HSE06 hybrid DFT gives O on N's site in wurtzite AlN (P63mc) (in its lowest form at each charge) (remark: not checked against measurements) a lowest principal value of the elastic dipole (positive if it expands the crystal) (charge +1, Fermi level at the valence band top) of -4.3 eV, a middle principal value of the elastic dipole (positive if it expands the crystal) (charge +1, Fermi level at the valence band top) of -4.3 eV and a highest principal value of the elastic dipole (positive if it expands the crystal) (charge +1, Fermi level at the valence band top) of 4.3 eV. DFT (PBEsol) gives W on Al's site in L12 Al3Sc (Pm-3m) (remark: not checked against measurements) a lowest principal value of the elastic dipole (positive if it expands the crystal) of -0.3 eV, a middle principal value of the elastic dipole (positive if it expands the crystal) of -0.3 eV and a highest principal value of the elastic dipole (positive if it expands the crystal) of 4.0 eV. r2SCAN meta-GGA gives N on O's site next to a vacancy of O in rutile SnO2 (P42/mnm) (in the lowest form on its migration path) (remark: a rival form or path lies close; not checked against measurements) a lowest principal value of the elastic dipole (positive if it expands the crystal) (charge +1, Fermi level at the valence band top) of -1.8 eV, a middle principal value of the elastic dipole (positive if it expands the crystal) (charge +1, Fermi level at the valence band top) of 6.7 eV and a highest principal value of the elastic dipole (positive if it expands the crystal) (charge +1, Fermi level at the valence band top) of 8.2 eV. r2SCAN meta-GGA gives a H interstitial defect in Cu<sub>2</sub>O (cuprous oxide) (Pn-3m) (ground-state configuration in each charge state) (remark: the supercell may bias an open shell's anisotropy; not checked against measurements) a lowest principal value of the elastic dipole (positive if it expands the crystal) (charge 0) of 1.0 eV, a middle principal value of the elastic dipole (positive if it expands the crystal) (charge 0) of 1.0 eV and a highest principal value of the elastic dipole (positive if it expands the crystal) (charge 0) of 2.6 eV. r2SCAN meta-GGA gives interstitial H next to interstitial O in HfO2 (Pca21) (in its lowest form at each charge) (remark: not checked against measurements) a lowest principal value of the elastic dipole (positive if it expands the crystal) (charge -1, Fermi level at the valence band top) of 7.6 eV, a middle principal value of the elastic dipole (positive if it expands the crystal) (charge -1, Fermi level at the valence band top) of 13.2 eV and a highest principal value of the elastic dipole (positive if it expands the crystal) (charge -1, Fermi level at the valence band top) of 19.8 eV. HSE06 hybrid DFT gives interstitial Ir in α-quartz SiO2 (P3221) (in its lowest form at each charge) (remark: the supercell may bias an open shell's anisotropy; not checked against measurements) a lowest principal value of the elastic dipole (positive if it expands the crystal) (charge +2, Fermi level at the valence band top) of -4.8 eV, a middle principal value of the elastic dipole (positive if it expands the crystal) (charge +2, Fermi level at the valence band top) of 3.5 eV and a highest principal value of the elastic dipole (positive if it expands the crystal) (charge +2, Fermi level at the valence band top) of 6.1 eV. DFT (PBEsol) gives a K interstitial defect in m-zirconia (in the most stable geometry along its diffusion pathway) (remark: a rival form or path lies close; not checked against measurements) a lowest principal value of the elastic dipole (positive if it expands the crystal) (charge +1, Fermi level at the valence band top) of 9.3 eV, a middle principal value of the elastic dipole (positive if it expands the crystal) (charge +1, Fermi level at the valence band top) of 19.4 eV and a highest principal value of the elastic dipole (positive if it expands the crystal) (charge +1, Fermi level at the valence band top) of 19.9 eV. DFT (PBEsol) predicts that a N interstitial defect in α-tungsten (in the most stable geometry along its diffusion pathway) (remark: this method missed its lab check) has a lowest principal value of the elastic dipole (positive if it expands the crystal) of 7.7 eV, a middle principal value of the elastic dipole (positive if it expands the crystal) of 7.7 eV and a highest principal value of the elastic dipole (positive if it expands the crystal) of 29.4 eV. HSE06 hybrid DFT predicts that the Si self-interstitial in diamond cubic silicon (Fd-3m) (ground-state configuration in each charge state) has a lowest principal value of the elastic dipole (positive if it expands the crystal) (charge 0) of 3.0 eV, a middle principal value of the elastic dipole (positive if it expands the crystal) (charge 0) of 6.0 eV and a highest principal value of the elastic dipole (positive if it expands the crystal) (charge 0) of 14.0 eV. r2SCAN meta-GGA predicts that the F–vacancy complex (F<sub>C</sub>–Va<sub>C</sub>) in 4H-silicon carbide (P6<sub>3</sub>mc) (ground-state configuration in each charge state) (remark: not checked against measurements) has a lowest principal value of the elastic dipole (positive if it expands the crystal) (charge 0) of -13.5 eV, a middle principal value of the elastic dipole (positive if it expands the crystal) (charge 0) of 12.8 eV and a highest principal value of the elastic dipole (positive if it expands the crystal) (charge 0) of 19.1 eV. HSE06 hybrid DFT predicts that the F–vacancy complex (F<sub>O</sub>–Va<sub>O</sub>) in zircon-type hafnium silicate (in the most stable geometry along its diffusion pathway) (remark: a rival form or path lies close; not checked against measurements) has a lowest principal value of the elastic dipole (positive if it expands the crystal) (charge +1, Fermi level at the valence band top) of -8.5 eV, a middle principal value of the elastic dipole (positive if it expands the crystal) (charge +1, Fermi level at the valence band top) of -3.6 eV and a highest principal value of the elastic dipole (positive if it expands the crystal) (charge +1, Fermi level at the valence band top) of -0.2 eV. HSE06 hybrid DFT gives a Ni substitutional in cubic diamond (carbon) (ground-state configuration in each charge state) (remark: the spin is unsure) a lowest principal value of the elastic dipole (positive if it expands the crystal) (charge 0) of 14.2 eV, a middle principal value of the elastic dipole (positive if it expands the crystal) (charge 0) of 28.3 eV and a highest principal value of the elastic dipole (positive if it expands the crystal) (charge 0) of 28.3 eV. r2SCAN meta-GGA predicts that the Cl–N complex (Cl<sub>O</sub>–N<sub>O</sub>) in beta-gallium oxide (ground-state configuration in each charge state) (remark: not checked against measurements) has a lowest principal value of the elastic dipole (positive if it expands the crystal) (charge 0) of 13.1 eV, a middle principal value of the elastic dipole (positive if it expands the crystal) (charge 0) of 13.5 eV and a highest principal value of the elastic dipole (positive if it expands the crystal) (charge 0) of 16.7 eV. HSE06 hybrid DFT gives interstitial W in wurtzite GaN (P63mc) (in the lowest form on its migration path) (remark: a rival form or path lies close; the supercell may bias an open shell's anisotropy; not checked against measurements) a lowest principal value of the elastic dipole (positive if it expands the crystal) (charge +2, Fermi level at the valence band top) of 21.1 eV, a middle principal value of the elastic dipole (positive if it expands the crystal) (charge +2, Fermi level at the valence band top) of 26.1 eV and a highest principal value of the elastic dipole (positive if it expands the crystal) (charge +2, Fermi level at the valence band top) of 38.4 eV. DD-r2SCAN gives a Sc substitutional on Mg in rock-salt magnesium oxide (ground-state configuration in each charge state) (remark: the supercell may bias an open shell's anisotropy; not checked against measurements) a lowest principal value of the elastic dipole (positive if it expands the crystal) (charge 0) of 5.6 eV, a middle principal value of the elastic dipole (positive if it expands the crystal) (charge 0) of 8.4 eV and a highest principal value of the elastic dipole (positive if it expands the crystal) (charge 0) of 8.4 eV. DFT (PBEsol) predicts that an Au-vacancy complex (Au<sub>Mo</sub>–Va<sub>Mo</sub>) in Mo (molybdenum) (Im-3m) (in the most stable geometry along its diffusion pathway) (remark: this method missed its lab check) has a lowest principal value of the elastic dipole (positive if it expands the crystal) of -11.9 eV, a middle principal value of the elastic dipole (positive if it expands the crystal) of -7.7 eV and a highest principal value of the elastic dipole (positive if it expands the crystal) of -7.7 eV.